With B2GP-PLYP-D3(BJ)//ωB97X-D3(BJ), we obtain for the electron-induced dipolar dissociation of gaseous ReCl₅ into Cl⁻ and ReCl₄⁺ (remark: not checked against measurements) a thermochemical threshold energy at 0 K of 7.35 eV.
Calculations on the gas-phase dissociative ionization e⁻ + AlMe2(OEt) → AlMe(OEt)⁺ + CH3 + 2 e⁻ with B2GP-PLYP-D3(BJ)//ωB97X-D3(BJ) (remark: not checked against measurements) yield a thermochemical threshold energy at 0 K of 9.70 eV.
Calculations on Cl atom elimination from MgClBr upon gas-phase electron capture to leave the MgBr⁻ anion with B2GP-PLYP-D3(BJ)//ωB97X-D3(BJ) (remark: not checked against measurements) yield a thermochemical threshold energy at 0 K of 3.07 eV.
With r2SCAN-D4//ωB97X-D3(BJ), we obtain for the TaFCl₂⁺ + Cl + 2e⁻ channel in electron ionization of gaseous TaFCl₃ (remark: not checked against measurements) a thermochemical threshold energy at 0 K of 12.05 eV.
With PBE0-D3(BJ)//ωB97X-D3(BJ), we obtain for dissociative electron attachment to gas-phase SO₂H₂ yielding H⁻ and HSO₂ (remark: not checked against measurements) a thermochemical threshold energy at 0 K of 2.25 eV.
Calculations on the gas-phase dissociative ionization e⁻ + ZrCl3(dmp) → ZrCl2(dmp)⁺ + Cl + 2 e⁻ (dmp: 3-dimethylaminopropyl) with r2SCAN-D4//ωB97X-D3(BJ) (remark: not checked against measurements) yield a thermochemical threshold energy at 0 K of 10.50 eV.
Calculations on Cl atom elimination from GaCl₂(OSiH₃) upon gas-phase electron capture to leave the GaCl(OSiH₃)⁻ anion with CCSD(T)//ωB97X-D3(BJ) (remark: not checked against measurements) yield a thermochemical threshold energy at 0 K of 1.20 eV.
Calculations on the electron-induced dipolar dissociation of gaseous MoFCl₄ into Cl⁻ and MoFCl₃⁺ with CCSD(T)//ωB97X-D3(BJ) (remark: not checked against measurements; some of this molecule's thresholds have a large triples correction) yield a thermochemical threshold energy at 0 K of 7.51 eV.
With ωB97M-V//ωB97X-D3(BJ), we obtain for the gas-phase dissociative ionization e⁻ + W(NtBu)2(NMe2) → W(NtBu)(NMe2) + NtBu⁺ (rearranged) + 2 e⁻ (remark: not checked against measurements; a ground state's spin is unsure) a thermochemical threshold energy at 0 K of 11.77 eV.
With PBE0-D3(BJ)//ωB97X-D3(BJ), we obtain for dissociative electron attachment to gas-phase H₃PO₃ yielding H⁻ and PO(OH)₂ (parent molecule: phosphonic acid) (remark: not checked against measurements) a thermochemical threshold energy at 0 K of 3.18 eV.
With ωB97M-V//ωB97X-D3(BJ), we obtain for dissociative ionization of gaseous Co(CO)₃(NO) to Co(CO)₂(NO)⁺ + CO + 2e⁻ by electron impact (remark: not checked against measurements; far from the other functionals; spin-contaminated) a thermochemical threshold energy at 0 K of 8.47 eV.
With B2GP-PLYP-D3(BJ)//ωB97X-D3(BJ), we obtain for the gas-phase electron-impact dissociative ionization Ir(allyl) + e⁻ → Ir⁺ + allyl + 2e⁻ (remark: not checked against measurements; includes a large, rough spin-orbit shift; a ground state's spin is unsure) a thermochemical threshold energy at 0 K of 12.17 eV.
Calculations on the gas-phase DEA pathway from As(SH)₃ to the fragment anion SH⁻ and its neutral counterpart As(SH)₂ with CCSD(T)//ωB97X-D3(BJ) (remark: not checked against measurements) yield a thermochemical threshold energy at 0 K of 0.18 eV.
With r2SCAN-D4//ωB97X-D3(BJ), we obtain for the AsF⁺ + Br + 2e⁻ channel in electron ionization of gaseous AsFBr (remark: not checked against measurements) a thermochemical threshold energy at 0 K of 12.34 eV.
With PBE0-D3(BJ)//ωB97X-D3(BJ), we obtain for the gas-phase ion-pair formation e⁻ + MoCl3(NH2) → MoCl2(NH2)⁺ + Cl⁻ + e⁻ (remark: not checked against measurements) a thermochemical threshold energy at 0 K of 8.11 eV.
Calculations on the gas-phase dissociative ionization e⁻ + InMe2(OAc) → InMe2⁺ + OAc + 2 e⁻ with B2GP-PLYP-D3(BJ)//ωB97X-D3(BJ) (remark: not checked against measurements) yield a thermochemical threshold energy at 0 K of 10.35 eV.
With B2GP-PLYP-D3(BJ)//ωB97X-D3(BJ), we obtain for the gas-phase dissociative electron attachment e⁻ + Zn(iPr)2 → Zn(iPr) + iPr⁻ (remark: not checked against measurements) a thermochemical threshold energy at 0 K of 2.82 eV.
With PBE0-D3(BJ)//ωB97X-D3(BJ), we obtain for the electron-induced dipolar dissociation of gaseous TiF(OH) into F⁻ and Ti(OH)⁺ (remark: not checked against measurements; an electronic state is unsure) a thermochemical threshold energy at 0 K of 9.65 eV.
With r2SCAN-D4//ωB97X-D3(BJ), we obtain for the TaClBr⁺ + Br + 2e⁻ channel in electron ionization of gaseous TaClBr₂ (remark: not checked against measurements; a ground state's spin is unsure) a thermochemical threshold energy at 0 K of 11.77 eV.
Calculations on the gas-phase dissociative ionization e⁻ + GaMe2(vinyl) → GaMe2 + C2H3⁺ + 2 e⁻ with r2SCAN-D4//ωB97X-D3(BJ) (remark: not checked against measurements) yield a thermochemical threshold energy at 0 K of 12.10 eV.
Calculations on the ZnH⁺ + F + 2e⁻ channel in electron ionization of gaseous ZnHF with ωB97M-V//ωB97X-D3(BJ) (remark: not checked against measurements) yield a thermochemical threshold energy at 0 K of 13.30 eV.
Calculations on dissociative electron attachment to gas-phase WOF yielding F⁻ and WO with ωB97M-V//ωB97X-D3(BJ) (remark: not checked against measurements; a ground state's spin is unsure) yield a thermochemical threshold energy at 0 K of 2.44 eV.
With ωB97M-V//ωB97X-D3(BJ), we obtain for the gas-phase dissociative electron attachment e⁻ + SnMe(OMe)2 → Sn(OMe)2 + CH3⁻ (remark: not checked against measurements) a thermochemical threshold energy at 0 K of 0.73 eV.
Calculations on the CoH⁺ + H + 2e⁻ channel in electron ionization of gaseous CoH₂ with CCSD(T)//ωB97X-D3(BJ) (remark: not checked against measurements) yield a thermochemical threshold energy at 0 K of 10.43 eV.
With PBE0-D3(BJ)//ωB97X-D3(BJ), we obtain for the gas-phase ion-pair formation e⁻ + InMe2(NEt2) → InMe2⁻ + NEt2⁺ (rearranged) + e⁻ (remark: not checked against measurements) a thermochemical threshold energy at 0 K of 6.51 eV.
Calculations on I atom elimination from TeI₂ upon gas-phase electron capture to leave the TeI⁻ anion with CCSD(T)//ωB97X-D3(BJ) (remark: not checked against measurements) yield a thermochemical threshold energy at 0 K of -0.92 eV.
With ωB97M-V//ωB97X-D3(BJ), we obtain for dissociative electron ionisation of isolated SnH₂(SiH₃) to SnH(SiH₃)⁺ + H + 2e⁻ (cation rearranged) (remark: not checked against measurements) a thermochemical threshold energy at 0 K of 9.48 eV.
Calculations on the gas-phase dissociative electron attachment e⁻ + Co(OAc)2 → Co(OAc)⁻ (rearranged) + OAc with PBE0-D3(BJ)//ωB97X-D3(BJ) (remark: not checked against measurements) yield a thermochemical threshold energy at 0 K of 3.54 eV.
Calculations on the electron-induced dipolar dissociation of gaseous ZnClI into Cl⁻ and ZnI⁺ with ωB97M-V//ωB97X-D3(BJ) (remark: not checked against measurements) yield a thermochemical threshold energy at 0 K of 9.03 eV.
With CCSD(T)//ωB97X-D3(BJ), we obtain for the gas-phase dissociative electron attachment e⁻ + BH(NMe2) → BH⁻ + NMe2 (remark: not checked against measurements) a thermochemical threshold energy at 0 K of 4.44 eV.
With r2SCAN-D4//ωB97X-D3(BJ), we obtain for the gas-phase dissociative ionization e⁻ + TaCl4(OiPr) → TaCl4⁺ + OiPr + 2 e⁻ (remark: not checked against measurements) a thermochemical threshold energy at 0 K of 11.19 eV.
Calculations on the gas-phase ion-pair formation e⁻ + ScCl2(SMe) → ScCl2⁺ + SMe⁻ + e⁻ with r2SCAN-D4//ωB97X-D3(BJ) (remark: not checked against measurements) yield a thermochemical threshold energy at 0 K of 9.00 eV.